Calculated properties

hcp aluminum
functional: EAM (force field)
modulus of rigidity (Hill average): 24.47 GPa
VRH Young's modulus: 66.73 GPa
elastic stiffness c11: 129.2 GPa
elastic stiffness c12: 70.37 GPa
elastic stiffness c13: 53.00 GPa
elastic stiffness c33: 123.6 GPa
measured: Al (Fm-3m): shear modulus = 26 GPa (typical value), Young's modulus = 70 GPa (thin rod)

SiGe (P-6m2)
functional: PET-OMat-S (machine-learned potential)
modulus of rigidity (Hill average): 51.68 GPa
VRH Young's modulus: 125.4 GPa
elastic stiffness c11: 146.2 GPa
elastic stiffness c12: 43.69 GPa
elastic stiffness c13: 27.04 GPa
elastic stiffness c33: 167.5 GPa

KTlIn2C2 (P-6m2)
functional: PET-MAD-S 1.6 (machine-learned potential)
modulus of rigidity (Hill average): 26.42 GPa
VRH Young's modulus: 67.16 GPa
elastic stiffness c11: 125.1 GPa
elastic stiffness c12: 49.33 GPa
elastic stiffness c13: 16.14 GPa
elastic stiffness c33: 63.76 GPa

Cd2In3ScO8 (R-3m)
functional: MACE-MPA-0 (machine-learned potential)
modulus of rigidity (Hill average): 45.12 GPa
VRH Young's modulus: 121.2 GPa
elastic stiffness c11: 201.4 GPa
elastic stiffness c12: 99.50 GPa
elastic stiffness c13: 87.15 GPa
elastic stiffness c33: 204.3 GPa

Hf3VC2N2 (R3m, No. 160)
functional: PET-OMAD-S (machine-learned potential)
modulus of rigidity (Hill average): 162.8 GPa
VRH Young's modulus: 400.6 GPa
elastic stiffness c11: 455.6 GPa
elastic stiffness c12: 132.1 GPa
elastic stiffness c13: 157.1 GPa
elastic stiffness c33: 422.2 GPa

Pd3PtNi8 (C2/m)
functional: MACE-MPA-0 (machine-learned potential)
modulus of rigidity (Hill average): 82.75 GPa
VRH Young's modulus: 217.4 GPa

iron palladium (FePd) (Pm-3m, No. 221)
functional: EAM (force field)
remark: not the ground state
modulus of rigidity (Hill average): 42.67 GPa
VRH Young's modulus: 118.2 GPa
ΔE (vs. P63/mmc phase): -42.41 meV/atom

In4Al2P3Sb2As (Cm, No. 8)
functional: PET-OMAD-S (machine-learned potential)
modulus of rigidity (Hill average): 25.88 GPa
VRH Young's modulus: 67.63 GPa
isotropic Poisson ratio (VRH): 0.307
empirical Vickers hardness estimate: 3.907 GPa
isotropic aggregate VP: 4.398 km s⁻¹
transverse wave speed cT in a polycrystalline solid: 2.321 km s⁻¹

AuTaO4 (P2/c, No. 13)
functional: SevenNet-0 (machine-learned potential)
modulus of rigidity (Hill average): 21.25 GPa
VRH Young's modulus: 56.18 GPa
isotropic Poisson ratio (VRH): 0.322
isotropic aggregate VP: 3.005 km s⁻¹
transverse wave speed cT in a polycrystalline solid: 1.541 km s⁻¹
elastic-constant Debye temperature TD: 214.9 K

Ga4PN3 (P-43m, No. 215), at the lattice parameters of Al4PN3
functional: DFT-PBEsol
remark: doubtful
modulus of rigidity (Hill average): 76.72 GPa
VRH Young's modulus: 202.2 GPa
elastic stiffness c11: 249.6 GPa
elastic stiffness c12: 152.4 GPa
elastic stiffness c44: 104.2 GPa
isotropic Poisson ratio (VRH): 0.318

CdZnS2 (P3m1, No. 156)
functional: PBE+D3
modulus of rigidity (Hill average): 22.61 GPa
VRH Young's modulus: 60.86 GPa
elastic stiffness c11: 94.04 GPa
elastic stiffness c12: 50.68 GPa
elastic stiffness c13: 46.00 GPa

cadmium metastannate (CdSnO3) (R32, No. 155)
functional: MACE-MPA-0+D3(BJ) (machine-learned potential)
modulus of rigidity (Hill average): 48.96 GPa
VRH Young's modulus: 132.2 GPa
elastic stiffness c11: 236.7 GPa
elastic stiffness c12: 142.8 GPa
elastic stiffness c13: 98.30 GPa
elastic stiffness c33: 190.2 GPa

Zr2TiS6 (P-3m1, No. 164)
functional: MACE-MPA-0 (machine-learned potential)
modulus of rigidity (Hill average): 51.13 GPa
VRH Young's modulus: 129.3 GPa
elastic stiffness c11: 250.5 GPa
elastic stiffness c12: 54.99 GPa
elastic stiffness c13: 26.89 GPa
elastic stiffness c33: 143.7 GPa

Cs3K2Cl5 (P4/mmm, No. 123)
functional: PET-MAD-S 1.6 (machine-learned potential)
modulus of rigidity (Hill average): 8.59 GPa
VRH Young's modulus: 22.42 GPa
elastic stiffness c11: 43.51 GPa
elastic stiffness c12: 6.95 GPa
elastic stiffness c13: 6.85 GPa
elastic stiffness c33: 44.70 GPa

FePtNi2 (R-3m, No. 166)
functional: EAM (force field)
modulus of rigidity (Hill average): 51.85 GPa
VRH Young's modulus: 140.6 GPa
elastic stiffness c11: 257.0 GPa
elastic stiffness c12: 132.9 GPa
elastic stiffness c13: 102.7 GPa
elastic stiffness c33: 268.9 GPa

CsBiO3 (Pm-3m), on the lattice of RbBiO3
functional: PET-OMat-S (machine-learned potential)
modulus of rigidity (Hill average): 69.58 GPa
VRH Young's modulus: 169.9 GPa
elastic stiffness c11: 219.6 GPa
elastic stiffness c12: 42.67 GPa
elastic stiffness c44: 59.22 GPa
isotropic Poisson ratio (VRH): 0.221

ZrSi5N8 (I-4)
functional: GFN1-xTB (tight binding)
remark: doubtful: the cell is unstable against strain in DFT
modulus of rigidity (Hill average): 59.33 GPa
VRH Young's modulus: 161.5 GPa
elastic stiffness c11: 249.4 GPa
elastic stiffness c12: 183.9 GPa
elastic stiffness c13: 160.9 GPa
elastic stiffness c33: 241.9 GPa

perovskite barium stannate
functional: DFT (LDA)
modulus of rigidity (Hill average): 103.8 GPa
VRH Young's modulus: 257.3 GPa
elastic stiffness c11: 309.6 GPa
elastic stiffness c12: 91.72 GPa
elastic stiffness c44: 100.5 GPa
measured: shear modulus = 99.9 GPa (cubic, ceramic), Young's modulus = 244 GPa (cubic, ceramic)

CoPtCu2 (Cmmm)
functional: MACE-MPA-0 (machine-learned potential)
modulus of rigidity (Hill average): 62.45 GPa
VRH Young's modulus: 166.6 GPa
isotropic Poisson ratio (VRH): 0.334
isotropic aggregate VP: 4.521 km s⁻¹
transverse wave speed cT in a polycrystalline solid: 2.259 km s⁻¹
elastic-constant Debye temperature TD: 321.5 K

NaLiS2 (P6_3/mmc, No. 194)
functional: SevenNet-l3i5 (machine-learned potential)
modulus of rigidity (Hill average): 4.55 GPa
VRH Young's modulus: 12.76 GPa
elastic stiffness c11: 33.88 GPa
elastic stiffness c12: 32.85 GPa
elastic stiffness c13: 4.72 GPa
elastic stiffness c33: 44.77 GPa

zinc telluride (ZnTe)
functional: rev-vdW-DF2
modulus of rigidity (Hill average): 20.79 GPa
VRH Young's modulus: 54.03 GPa
elastic stiffness c11: 63.25 GPa
elastic stiffness c12: 35.80 GPa
elastic stiffness c44: 27.45 GPa
measured: shear modulus = 23.5 GPa, Young's modulus = 64 GPa (zincblende, isotropic polycrystal average), C11 = 71 GPa (sphalerite, single crystal), C12 = 40.78 GPa (cubic, single crystal, 298 K), C44 = 31.2 GPa (cubic)

TiWAl10 (P312, No. 149)
functional: MACE-MPA-0 (machine-learned potential)
modulus of rigidity (Hill average): 67.39 GPa
VRH Young's modulus: 172.2 GPa
elastic stiffness c11: 208.1 GPa
elastic stiffness c12: 88.64 GPa
elastic stiffness c13: 79.13 GPa
elastic stiffness c33: 253.3 GPa

Pt3Pd5Si4 (P3m1)
functional: MACE-MPA-0 (machine-learned potential)
modulus of rigidity (Hill average): 52.71 GPa
VRH Young's modulus: 141.7 GPa
elastic stiffness c11: 247.2 GPa
elastic stiffness c12: 144.6 GPa
elastic stiffness c13: 125.4 GPa
elastic stiffness c33: 148.4 GPa

Co3Ni3Cd2C2 (Pmmm, No. 47)
functional: MACE-MPA-0 (machine-learned potential)
modulus of rigidity (Hill average): 66.81 GPa
VRH Young's modulus: 176.4 GPa
isotropic Poisson ratio (VRH): 0.320
isotropic aggregate VP: 5.363 km s⁻¹
transverse wave speed cT in a polycrystalline solid: 2.760 km s⁻¹
elastic-constant Debye temperature TD: 408.9 K

SnSi7 (P-43m, No. 215), at the lattice parameters of Si7Ge
functional: PET-OMat-S (machine-learned potential)
modulus of rigidity (Hill average): 49.69 GPa
VRH Young's modulus: 127.8 GPa
elastic stiffness c11: 147.0 GPa
elastic stiffness c12: 75.26 GPa
elastic stiffness c44: 61.81 GPa
isotropic Poisson ratio (VRH): 0.285

Ga3AlP3Sb (Pmm2)
functional: PET-OMAD-S (machine-learned potential)
modulus of rigidity (Hill average): 36.80 GPa
VRH Young's modulus: 93.91 GPa

LuMg2 (Fd-3m)
functional: MACE-MPA-0 (machine-learned potential)
modulus of rigidity (Hill average): 24.75 GPa
VRH Young's modulus: 61.91 GPa
elastic stiffness c11: 69.01 GPa
elastic stiffness c12: 27.59 GPa
elastic stiffness c44: 27.88 GPa
isotropic Poisson ratio (VRH): 0.251

BiSbSe2Te (R3m, No. 160)
functional: PET-MAD-S 1.6+D3(BJ) (machine-learned potential)
modulus of rigidity (Hill average): 19.64 GPa
VRH Young's modulus: 49.58 GPa
elastic stiffness c11: 72.27 GPa
elastic stiffness c12: 22.29 GPa
elastic stiffness c13: 22.30 GPa
elastic stiffness c33: 43.42 GPa

InScO3 (R32, No. 155)
functional: SevenNet-l3i5 (machine-learned potential)
modulus of rigidity (Hill average): 64.43 GPa
VRH Young's modulus: 170.8 GPa
elastic stiffness c11: 268.3 GPa
elastic stiffness c12: 141.3 GPa
elastic stiffness c13: 111.7 GPa
elastic stiffness c33: 218.8 GPa

GaAl2B3P6 (P3m1, No. 156)
functional: MACE-MPA-0 (machine-learned potential)
modulus of rigidity (Hill average): 41.48 GPa
VRH Young's modulus: 107.4 GPa
elastic stiffness c11: 128.4 GPa
elastic stiffness c12: 58.91 GPa
elastic stiffness c13: 51.36 GPa
elastic stiffness c33: 220.7 GPa

In3GaSe4 (P3m1)
functional: SevenNet-l3i5+D3(BJ) (machine-learned potential)
modulus of rigidity (Hill average): 11.33 GPa
VRH Young's modulus: 29.95 GPa
elastic stiffness c11: 61.82 GPa
elastic stiffness c12: 31.46 GPa
elastic stiffness c13: 11.55 GPa
elastic stiffness c33: 36.02 GPa

MgCoTe2 (P-4m2)
functional: MACE-MPA-0 (machine-learned potential)
remark: not the ground state
modulus of rigidity (Hill average): 14.54 GPa
VRH Young's modulus: 38.62 GPa
elastic stiffness c11: 63.44 GPa
elastic stiffness c12: 19.81 GPa
elastic stiffness c13: 30.44 GPa
elastic stiffness c33: 49.50 GPa